Computed values

Calculations on one Xe atom in amorphous SiBCN containing 8 atomic percent hydrogen (modeled as Si28B24N54C8H10) (at one cell's bottleneck, in a ring of 4 Si, 4 B, 2 C and 6 N atoms, centred 1.2 Å from the nearest atom of the undisturbed glass, closest contact Xe to H 2.65 Å) with r2SCAN+rVV10 (remark: the glass is a bond-switching model; bonds of the glass change) yield a jump length across the barrier of 5.5 Å, a maximum net displacement of a glass atom in the jump over the barrier of 1.6 Å, a barrier height of that single hop above the higher of its two minima, at coarser numerical settings of 0.27 eV and a single-jump Ea from the more stable side (coarser settings) of 3.05 eV.